Simulation summary

1. SrMg2MnH8 (P-3m1): r2SCAN volume 9.8 Å3/atom
2. YScAl$_{4}$ (F$\bar{4}$3m): PBEsol volume 18.8 Å3/atom
3. Bi2TcO5 (C2/c): r2SCAN volume 13.7 Å3/atom
4. MgNiO$_{2}$ (P4/mmm): r²SCAN+rVV10 volume 9.0 Å3/atom